Calculated properties

1. Ca2Pt2Zn15 (R-3m): r2SCAN mean atomic volume 15.8 Å3/atom
2. orthorhombic La<sub>7</sub>Co<sub>2</sub>In<sub>2</sub> intermetallic (Cmmm): r2SCAN mean atomic volume 31.3 Å3/atom